Computed values

r2SCAN predicts that Ba$_{2}$BiVO$_{6}$ [Cmc2$_{1}$, No. 36] has a max. polar LO freq. of 867 cm^-1. r²SCAN+rVV10 predicts that SrZnSb [C2/m] has a 1D u$_{rms}$(Sr) at 298 K of 0.109 Å, a 1D u$_{rms}$(Zn) at 298 K of 0.117 Å and a 1D u$_{rms}$(Sb) at 298 K of 0.100 Å. HSE06 with spin–orbit coupling gives holes in chalcopyrite AgGaSe2 [I-42d] an absolute Seebeck coefficient S(T = 300 K) at doping level N = 1e+18 cm⁻³ of 430 uV/K, an absolute Seebeck coefficient S(T = 300 K) at doping level N = 1e+19 cm⁻³ of 246 uV/K, an absolute Seebeck coefficient S(T = 300 K) at doping level N = 1e+20 cm⁻³ of 114 uV/K and an absolute Seebeck coefficient S(T = 300 K) at doping level N = 1e+21 cm⁻³ of 56 uV/K. r²SCAN+rVV10 gives RhSbSe$_{4}$ [C2/m, No. 12] an average on-site force constant of Rh of 256 N/m, an average on-site force constant of Sb of 183 N/m and an average on-site force constant of Se of 128 N/m. r²SCAN with spin–orbit coupling gives TiS$_{3}$ [P2$_{1}$/m, No. 11] (remark: The undoped crystal's own electrons and holes change the coefficient by 10 μV/K or more up to 10¹⁹ per cm³ at 600 K and up to 10¹⁹ at 900 K, and the second set's often at heavier doping and lower temperature too. Those values hang on the gap, and on giving electrons and holes the same relaxation time. r2SCAN usually makes a gap too narrow. HSE06 gives these bands a gap of 1.08 eV) a S (undoped, 300 K) of 89 uV/K, a S (undoped, 600 K) of 48 uV/K and a S (undoped, 900 K) of 40 uV/K. r2SCAN predicts that YbNbO4 [C2/c] (at 300 K) has an upper cut-off frequency enclosing 50% of the integrated spectral thermal conductivity κ(ω) of 68 cm^-1 and an upper cut-off frequency enclosing 90% of the integrated spectral thermal conductivity κ(ω) of 301 cm^-1. r²SCAN+U predicts that double perovskite Sr$_{2}$NiMoO$_{6}$ [I4/m, No. 87] (for T = 300 K) has a lattice thermal conductivity along the a axis within a single 100 nm grain of 2.2 W/mK, an intragrain lattice thermal conductivity along b for a grain size of 100 nm of 2.2 W/mK and a lattice thermal conductivity along the c axis within a single 100 nm grain of 2.7 W/mK. HSE06 with spin–orbit coupling predicts that electron transport in ZnBe$_{3}$Se$_{4}$ [P-43m, No. 215] has an absolute Seebeck coefficient S(T = 900 K) at doping level N = 1e+18 cm⁻³ of -628 uV/K, an absolute Seebeck coefficient S(T = 900 K) at doping level N = 1e+19 cm⁻³ of -431 uV/K, an absolute Seebeck coefficient S(T = 900 K) at doping level N = 1e+20 cm⁻³ of -238 uV/K and an absolute Seebeck coefficient S(T = 900 K) at doping level N = 1e+21 cm⁻³ of -86 uV/K. r2SCAN predicts that BaAuGe$_{3}$ [I4mm, No. 107] has an a-axis resistivity at room temperature of 15 μΩ cm and a ρ$_{c}$(300 K) of 76 μΩ cm. r2SCAN gives fcc Co (for T = 300 K) a cubic-to-harmonic force ratio in percent at classical thermal displacements of 16, a percentage of the inverse lifetime of heat-carrying phonons due to four-phonon collisions of 20 and a percentage of lattice thermal conductivity from wave-like tunnelling of 0.00. HSE06 gives p-type conduction in ErAgPb [P-62m, No. 189] an absolute Seebeck coefficient S(T = 900 K) at doping level N = 1e+18 cm⁻³ of -4 uV/K, an absolute Seebeck coefficient S(T = 900 K) at doping level N = 1e+19 cm⁻³ of -4 uV/K, an absolute Seebeck coefficient S(T = 900 K) at doping level N = 1e+20 cm⁻³ of 1 uV/K and an absolute Seebeck coefficient S(T = 900 K) at doping level N = 1e+21 cm⁻³ of 52 uV/K. r²SCAN with spin–orbit coupling predicts that electron transport in CaTeO$_{4}$ [Pbcn, No. 60] has an absolute Seebeck coefficient S(T = 900 K) at doping level N = 1e+18 cm⁻³ of -568 uV/K, an absolute Seebeck coefficient S(T = 900 K) at doping level N = 1e+19 cm⁻³ of -372 uV/K, an absolute Seebeck coefficient S(T = 900 K) at doping level N = 1e+20 cm⁻³ of -185 uV/K and an absolute Seebeck coefficient S(T = 900 K) at doping level N = 1e+21 cm⁻³ of -55 uV/K.